transition-state theory on r²SCAN+rVV10 run on TiN(111), with a full layer of O in the places of the next N, and H on one O in three, reaction O-H* + RuCpEt(CO)2 → O-Ru(C5H5)(CO)2* + C2H6 (RuCpEt(CO)2 = dicarbonyl(cyclopentadienyl)(ethyl)ruthenium), 0.93 nm² cell, gas at 10 Pa (remark: this method missed its lab check on sticking probabilities; a structure isn't fully relaxed; with estimated vibrations) finished: log10(r_net / s⁻¹) per site at 150 °C, competing reactions neglected = -24.3, log10(r_net / s⁻¹) per site at 250 °C, competing reactions neglected = -20.2, log10(r_net / s⁻¹) per site at 350 °C, competing reactions neglected = -17.4, log10(r_net / s⁻¹) per site at 450 °C, competing reactions neglected = -15.3
LDA run on wurtzite Al0.75Sc0.25N with As on 4.17% of the anion sites, stress-free, one quasi-random Al36Sc12N46As2 cell (remark: not checked against measurements) finished: cell length a = 3.235 angstrom, lattice parameter c = 4.992 angstrom
ωB97M-V//PBE0-D3(BJ) run on gas-phase reaction ReF6 + H2O → ReF5(OH) + HF (remark: not checked against measurements; spin-orbit coupling is treated only roughly) finished: ΔH(298 K) of reaction = 0.3 kJ mol⁻¹, ΔG (298 K, 1 bar) = -1 kJ mol⁻¹, ΔG (500 K, 1 bar) = -2 kJ mol⁻¹, ΔG (700 K, 1 bar) = -4 kJ mol⁻¹
r²SCAN+rVV10 run on Al(acac)3 adsorbed on α-cristobalite SiO2(101) with 4.9 single silanols per nm², undissociated, 0.61 molecules/nm² (remark: this method missed its lab check) finished: binding energy to the surface (negative if bound) = -1.49 eV
r²SCAN+rVV10//rev-vdW-DF2 run on the reaction CCHCHCHC* → CCHCHCC* + H* on Rh(211) (remark: not checked against measurements; the slab's lower magnetic state isn't used) finished: ΔE of reaction with adsorbates at infinite separation = 0.30 eV
rev-vdW-DF2//r²SCAN+rVV10 run on bare C54 TiSi2(001) surface, reaction SiMe2(NMe2)2 → C6H17N2Si* + H* (by C-H scission; SiMe2(NMe2)2 = bis(dimethylamino)dimethylsilane), 1.57 nm² surface unit cell (remark: not checked against measurements; other bonds change too; the slab has a lower form) finished: reaction energy before product desorption, relative to the separated reactants = -0.74 eV
scalar-relativistic MP2 run on Ge + Pt system (two neutral atoms in free space), vs. E_cm, classical scattering on the repulsive part of V(r), lowest state found (remark: not checked against measurements) finished: diffusion cross section at 100 eV = 4.63 Å², diffusion cross section at 300 eV = 3.07 Å²
r²SCAN+rVV10 run on Bi_3 on monolayer h-BN, minimum-energy piled-up or vertical arrangement finished: shortest Bi-Bi bond length in the cluster = 2.86 angstrom, nearest-neighbour distance to surface N = 3.68 angstrom, Bader net charge on the supported cluster (positive = electron-deficient) = 0.04 e, μ_spin(cluster), Hirshfeld = 1.0 μ_B, adhesion energy of the cluster to the support, without cluster relaxation energy (positive = attractive) = 0.38 eV
PBEsol ΔSCF on HSE06 geometries run on SiO2 on GaN(1-100), N atom (bonded to 4 Ga at 1.94 to 1.96 Å; 6.2 Å into the GaN from the interface) in a stack (remark: atoms' shifts narrowly missed their lab check; one small model of the interface) finished: core-level shift (CLS) of N 1s from its mean binding energy at interior sites of the GaN = -0.01 eV, initial-state contribution to the N 1s core-level shift relative to the mean line inside the GaN = -0.01 eV, N 1s binding-energy shift due to final-state effects (reference: average line inside the GaN) = 0.00 eV
r²SCAN+rVV10 run on polar orthorhombic Hf0.5Zr0.5O2 (space group 29) with cation-site Y at 6.25% and compensating O vacancies on 1.56% of the O sublattice, biaxially strained (+1%) (001) film, one Hf15Zr15Y2O63 special quasi-random supercell, monodomain state, direction 1 the long axis and direction 3 the polar axis, with P measured from fluorite (remark: not checked against measurements) finished: stiffness matrix element C11 = 328 GPa, stiffness matrix element C22 = 375 GPa, stiffness matrix element C33 = 363 GPa, stiffness matrix element C23 = 118 GPa, stiffness matrix element C13 = 99 GPa, stiffness matrix element C12 = 120 GPa
r²SCAN run on tetragonal (P42/nmc) ZrO2 with Ge on 6.25% of the cation sites and uncompensated vacancies on 1.56% of the O sites, stress-free, one quasi-random Zr30Ge2O63 cell (remark: not checked against measurements) finished: mean electronic dielectric constant = 5.08
ωB97X-D3(BJ) run on gaseous Rh(C2H4)2, name: bis(ethylene)rhodium finished: Rh(center)–C(ligand) distance = 2.127 angstrom, C2H4-Rh-C2H4 angle = 180 degrees
ωB97M-V/SMD//B3LYP-D4 with 12 explicit outer waters run on aqueous [Bi(NH3)3(H2O)3]³⁺, roughly octahedral, singlet finished: intrinsic atomic orbital charge summed over the explicit outer waters = 0.52 e
r²SCAN with HSE06 band edges run on zinc-blende GeSi [F-43m], Mn on Si's site (remark: this method missed its lab check on levels) finished: zero-phonon transition energy for hole capture by the q = -1 defect = 0.57 eV, d_FC (hole capture, initial charge state -1) = 0.10 eV, mean phonon energy ħω for hole capture at q = -1 = 31 meV, lower bound on the Huang–Rhys factor S for hole capture in charge state -1 = 3.2, classical hole capture barrier from the configuration coordinate diagram (initial charge -1) = 0.58 eV, free-to-bound emission linewidth at 300 K (hole capture in charge state -1) = 0.18 eV
HSE06 (relaxed in HSE06) run on O vacancy in amorphous In–Ga–O with a cation ratio In:Ga of 1:1, simulation cell of 180 atoms, sample ID 2, Fermi level at the conduction band bottom, energies vs. ½O2 (remark: a learned potential made the glass; not checked against measurements; corrected for the glass's own relaxation) finished: defect formation energy at the lowest-energy site, q = +2 = 2.45 eV
r²SCAN run on monoclinic HfO2 [P21/c], S migration by the vacancy mechanism, path: the lowest for long-range travel within one plane, on O's site, paired with a vacancy of O, charge 0 (remark: a rival form or path lies close; a doubtful electronic state; not checked against measurements) finished: diffusion barrier at +2% equibiaxial strain in the (001) plane = 2.778 eV, E_m under [100] uniaxial stress at +1% strain = 2.955 eV
r²SCAN+rVV10 run on CHF3 adsorbed on Si(100)-(2×1), with one NH2 and one H on each dimer, and every NH2 on the same side of the row, coverage 0.85 per nm², intact finished: surface distortion energy = 0.05 eV, energy cost of distorting the adsorbate from its free geometry to its adsorbed geometry = 0.01 eV, interaction energy between the distorted adsorbate and distorted surface = -0.34 eV, E_ads,nl (nonlocal dispersion part of the adsorption energy) = -0.13 eV, ΔZPE_ads = 0.01 eV, harmonic wavenumber of the highest-frequency adsorbate mode = 3113 cm-1
r²SCAN-D4//ωB97X-D3(BJ) run on gas-phase dissociation AlMe2(CF3) → AlMe2 + CF3 (remark: not checked against measurements) finished: bond strength (BDE, 0 K) = 3.26 eV
PBEsol run on interstitial O in a stack of amorphous HfO2 between W(110) electrodes, 3.4 Å inside the electrode from interface 1, 8.8×10¹³ per cm² (remark: one site in one model; includes a wider rearrangement of the stack; only its sign was checked against measurements) finished: shift of the metal/oxide barrier for electrons (positive toward higher effective work function) = -0.05 eV
HSE06 on r²SCAN geometries run on amorphous-phase Ga2O3, Ga atom (neighbours O at 1.85, 1.85, 1.88 and 1.90 Å; nearest metal Ga at 2.95 Å; 4.99 Å from the defect) at an O vacancy (charge +1; the missing O was bonded to 3 Ga; nearest metals Ga at 1.7 Å, Ga at 2.1 Å, Ga at 2.4 Å, Ga at 3.2 Å and Ga at 3.4 Å) (remark: a learned potential made the glass; this form is never the stable one in HSE06) finished: spin-up minus spin-down s-electron count in the atomic PAW sphere = 0.005 electrons, p-electron spin moment of the atom within its PAW sphere = 0.004 electrons, on-site d spin population (PAW sphere) = 0.001 electrons
RPBE//rev-vdW-DF2 run on surface reaction iPr-amd(ads) + N2H4(ads) → HiPr-amd(ads) + NH2NH(ads) on Cu(111), HiPr-amd: N,N'-diisopropylacetamidine, iPr-amd: N,N'-diisopropylacetamidinate finished: E_a relative to separately adsorbed reactants = 0.93 eV
PBE0-D3(BJ) run on gaseous GeMe3F finished: coordination bond length Ge-C, central atom to ligand = 1.936 angstrom, coordination bond length Ge-F, central atom to ligand = 1.757 angstrom, central Ge atomic charge from intrinsic atomic orbitals = 1.31 e, Bader partial charge on the Ge centre = 1.86 e
G0W0@r²SCAN + r²SCAN relaxation energies run on yttrium aluminum nitride YAl3N4 [Cm], nickel interstitial, atomically ordered alloy (remark: a lower state may be missing; less sure for a partly filled d or f shell; the host's gap may be too narrow; not converged with the cell's size; not checked against measurements) finished: (1+/0) thermodynamic transition level above the valence band edge = 2.12 eV
LAK on r²SCAN geometries run on amorphous-phase InGaZnO4, Zn atom (bonded to 4 O; 3.93 Å from the defect) at an O vacancy holding two H (charge 0; as two H on metals; the missing O was bonded to 1 In and 2 Ga; nearest metals Ga at 2.0 Å, Ga at 2.0 Å, In at 2.4 Å, Zn at 2.9 Å and Zn at 3.0 Å) (remark: such values missed their lab check; a learned potential made the glass) finished: ⁶⁷Zn NMR quadrupolar coupling parameter C_Q = 28.3 MHz
PBEsol + non-self-consistent spin-orbit coupling on rescaled r²SCAN geometries run on Ir-Al compound IrAl [Pm-3m], free-standing 0.81 nm diameter [111] nanowire, 20 atoms/cell, cell formula Al10Ir10 finished: electronic density of states at the Fermi energy, N(E_F) = 0.573 states/(eV atom)
transition-state theory on optB88-vdW//r²SCAN+rVV10 run on (0001) surface of wurtzite CoO bearing 5.7 bridging OH groups per square nanometre, representing cobalt native oxide, reaction Hf(NEtMe)4 → Hf(NEtMe)3* + NEtMe* (with further changes of bonds; Hf(NEtMe)4 = tetrakis(ethylmethylamido)hafnium), A = 1.40 nm², P = 10 Pa (remark: r2SCAN+rVV10 missed its lab check on sticking probabilities; a higher saddle may lie on the way; includes a rearrangement of the surface; other bonds change too; the product can fall back, so it assumes a further step that takes 1 s; this method nearly closes the oxide's gap; with estimated vibrations) finished: log10(r_net / s⁻¹) per site at 150 °C, competing reactions neglected = 4.1, log10(r_net / s⁻¹) per site at 250 °C, competing reactions neglected = 4.1, log10(r_net / s⁻¹) per site at 350 °C, competing reactions neglected = 3.3, log10(r_net / s⁻¹) per site at 450 °C, competing reactions neglected = 0.2
LAK on r²SCAN geometries run on amorphous InGaZnO_x (In/Ga/Zn molar ratio 1/2/1), O atom (bonded to 1 In and 2 Ga; 3.74 Å from the defect) at an O vacancy (charge +2; the missing O was bonded to 2 Ga and 1 Zn; nearest metals Zn at 2.1 Å, Ga at 2.7 Å, Ga at 2.9 Å, Ga at 3.3 Å and Ga at 3.3 Å) (remark: such values missed their lab check; a learned potential made the glass; includes a lasting rearrangement of the glass) finished: ¹⁷O NMR quadrupolar coupling parameter C_Q = 5.23 MHz
r²SCAN run on polar orthorhombic ZrO2 (space group 29) with cation-site Tm at 18.8% and compensating O vacancies on 4.69% of the O sublattice, stress-free, Zr26Tm6O61 SQS supercell, one configuration (remark: the polar phase is strongly distorted) finished: mean static relative permittivity at constant strain = 29.5, static relative permittivity ε_r along the long axis a at constant strain = 23.9, clamped static relative permittivity along b = 27.0, ε_33^S (static, polar axis c) = 37.5
transition-state theory on HSE06-D3(BJ)//r²SCAN+rVV10 run on amorphous Al2O3 with 7.2 OH per nm², tricarbonyl(cycloheptatriene)molybdenum adsorbed on a full inhibitor layer of bis(dimethylamino)dimethylsilane (bound by SiMe2(NMe2)2 + H* → SiC4H12N* + C2H7N; 1.8 per nm²), less one molecule per cell,, 1.11 nm² cell, gas at 10 Pa (remark: not checked against measurements; one patch of a glass that a learned potential made; the slab has a lower form; with estimated vibrations) finished: log10 of the equilibrium fractional coverage by the intact molecule at 250 °C, ignoring reactions = -4.7
RPBE//rev-vdW-DF2 run on the reaction Ir(C2H5)Cl2* → Ir(C2H4)Cl2* + H* on Ir(111) (remark: this method puts whole depositions too far uphill) finished: ΔE of reaction with adsorbates at infinite separation = -0.11 eV
optB88-vdW//r²SCAN+rVV10 run on bare Mo(110), reaction SiH3(NiPr2) → SiH2(NiPr2)* + H* (SiH3(NiPr2) = (diisopropylamino)silane) at a full inhibitor layer of (dimethylamino)trimethylsilane (bound by SiMe3(NMe2) → SiC5H14N* + ½ H2; 2.0 per nm²), less one molecule per cell,, 1.54 nm² cell (remark: not checked against measurements; other bonds change too) finished: reaction energy before product desorption, relative to the separated reactants = -4.00 eV
r²SCAN+rVV10 run on CH4 on the clean rutile TiO2(110) surface, undissociated, 0.87 molecules/nm² finished: surface distortion energy = 0.02 eV, energy cost of distorting the adsorbate from its free geometry to its adsorbed geometry = 0.02 eV, interaction energy between the distorted adsorbate and distorted surface = -0.34 eV, E_ads,nl (nonlocal dispersion part of the adsorption energy) = -0.15 eV, ΔZPE_ads = 0.04 eV, harmonic wavenumber of the highest-frequency adsorbate mode = 3150 cm-1